Crystal	Symmetry	Case	Functional	Remark	Result	experimental value
γ-brass Co₂Zn₁₁(211) surface	-	-	r2SCAN	-	surface energy 1.39 J/m²	-
monoclinic CsAlTe₂	C2/c, #15	-	HSE06	-	calculated smallest direct band-gap energy E_g,dir 3.08 eV; calculated band-gap energy (incl. SOC) 2.78 eV	-
monoclinic Li₂YSiN₃	C2/m, #12	-	r2SCAN	-	magnetic moment 0.00 μB per atom	-
LiZr3Pd2N	Fd-3m	-	PBEsol	-	mean atomic volume 15.4 Å^3/atom	-
VFeBi	F-43m	(100) surface	r2SCAN	-	WF 3.77 eV	-
monoclinic Bi₂NiMn₂O₈(31-1) surface	C2/m, #12	-	r²SCAN+U+rVV10	-	surface energy 0.86 J/m²	-
cubic AlBF₆	Fm-3m, #225	-	r2SCAN	-	bulk modulus K 162 GPa	-
cubic Bi₄Si₃Se₁₂(100) surface	I-43d, #220	-	r2SCAN	perhaps lowered by a distortion	surface energy 0.18 J/m²	-
NaSr4SnSe4	I-4	-	r2SCAN	-	enthalpy of formation -1.91 eV atom⁻¹	-
orthorhombic Na₉Al₃Sb₂As₄	Ibam, #72	-	r²SCAN+rVV10	-	magnetic moment 0.00 μB per atom	-
trigonal Pd₃Au₃Zn₂Al₄	P-3m1, #164	-	r2SCAN	-	mean atomic volume 14.9 Å^3/atom	-
monoclinic Zn₂Al₂Se₅	C2, #5	-	r2SCAN	-	calculated electronic band gap 2.48 eV	-
monoclinic Os₄ZnGa₆Si(010) surface	P2, #3	-	r2SCAN	may be polar	surface energy 1.88 J/m²	-
rhombohedral Pd₄Sb(0001) surface	R-3m, #166	-	r2SCAN	-	surface energy 1.03 J/m²	-
orthorhombic Zr₂Sn(012) surface	Pnma, #62	-	r2SCAN	-	surface energy 1.60 J/m²	-
K2Y3BO4N2	R-3m	-	r2SCAN	-	calculated smallest direct band-gap energy E_g,dir 3.85 eV	-
Cs5Ge3	P-4b2	-	r2SCAN	-	enthalpy of formation -0.20 eV atom⁻¹	-
T′-La₂CuO₄	I4/mmm, #139	-	r2SCAN	-	shear modulus G 65 GPa; Young's modulus (Y) 169 GPa	La2CuO4 (Cmce): shear modulus = 62.92 GPa (ceramic, corrected to zero porosity), Young's modulus = 152 GPa (ceramic, corrected to zero porosity)
orthorhombic MoB	Pnma, #62	-	r2SCAN	-	enthalpy of formation -0.50 eV atom⁻¹	MoB (phase not stated): formation enthalpy = -21 kcal/mol (298 K)
monoclinic Pb₃Pt₂Sn₃O₁₆	P2, #3	-	HSEsol	-	calculated smallest direct band-gap energy E_g,dir 1.63 eV; calculated band-gap energy (incl. SOC) 1.44 eV; density 9.47 g cm⁻³; E_compound − E_competing phases 49 meV atom⁻¹	-
Ca4SiTe2	I-42d	-	r2SCAN	-	mean atomic volume 29.2 Å^3/atom	-
tetragonal KAu₆Sb₂	P4/mmm, #123	-	r2SCAN	-	shear modulus G 9 GPa; Young's modulus (Y) 25 GPa	-
Cu12Ga5Al7S24	P1	-	HSE06	-	calculated electronic band gap 2.79 eV	-
hexagonal LuYO₃	P6₃/mmc, #194	-	HSE06	-	calculated electronic band gap 4.83 eV	-